Simulation summary

formula; symmetry; functional; density-of-states mass of conduction electrons [m_0]; effective conduction band density of states (300 K) [cm^-3]; spacing of the two lowest CBs [eV]; effective mass of a hole (m*_h) [m_0]; hole density-of-states effective mass [m_0]; effective density of states in the valence band at 300 K [cm^-3]
ZrPm3Li3Se8; R-3m, No. 166; r2SCAN+rVV10; 0.56; 1.1e+19; 0.14; 0.78; 1.9; 6.4e+19